Computed values

Task: estimate the PBE+D3(BJ) result for an isolated sheet of ordered In0.5Ga0.5Se.
Answer: electron affinity 4.11 eV

Task: estimate the DFT-PBEsol result for the (001) surface of Sc2SnO5 (Cmcm) (5.2 Å film).
Answer: electron affinity 1.91 eV

Q: What does DFT-r2SCAN give for the (11-20) surface of HfSiC2 (P3m1) (6.7 Å film)?
A: The electron affinity is 2.42 eV.

Task: estimate the HSE06@PBE result for the SiO2 (100) surface (Pna21) (t_film = 10.2 Å).
Answer: electron affinity 4.03 eV
Measurements on SiO2 (amorphous) find an electron affinity of 0.9 eV (298 K).

Task: estimate the SCAN result for the In2GaAs2Sb (010) surface (Imm2) (t_film = 6.5 Å).
Answer: electron affinity 4.24 eV

Task: estimate the PBE0@PBE result for the (110) surface of Lu2Si2O7 (C2/m) (15.9 Å film).
Answer: electron affinity 1.75 eV

Q: What does DFT-PBE give for the KTiSe2 (11-20) surface (R3m) (t_film = 7.5 Å)?
A: The electron affinity is 2.24 eV.

Task: estimate the PBE+D3(BJ) result for a sheet of 3R-MoSSe (R3m) (1 layer) (remark: doubtful).
Answer: electron affinity 4.35 eV

Task: estimate the DFT (LDA) result for the (11-20) surface of Mg2CdZnO4 (P3m1) (6.6 Å film).
Answer: electron affinity 4.24 eV

Q: What does DFT (LDA) give for an isolated sheet of MoSeTe (R3m) (1L nanosheet) (remark: doubtful)?
A: The electron affinity is 3.68 eV.

Task: estimate the DFT-PBE result for the (10-10) surface of Ge3Sn (P-3m1) (3.6 Å film, hydrogen-capped).
Answer: electron affinity 3.60 eV

Task: estimate the PW91 result for the (010) surface of Sn2GeSeTe2 (P21/m) (8.7 Å film).
Answer: electron affinity 3.84 eV

Q: What does DFT-PBEsol give for the GeSi2 (11-20) surface (P3m1) (H-terminated 7.8 Å slab)?
A: The electron affinity is 3.49 eV.

Q: What does DFT (LDA) give for an isolated sheet of BiSbS3 (C2/m) (1L nanosheet)?
A: The electron affinity is 5.43 eV.

Task: estimate the DFT (LDA) result for an isolated sheet of 3R-MoSe2 (R3m) (number of layers: 4) (remark: doubtful).
Answer: electron affinity 4.45 eV

Q: What does DFT-PBEsol give for the ordered Hf0.5Zr0.5O2 (100) surface (Pmmn) (t_film = 3.6 Å)?
A: The electron affinity is 2.51 eV.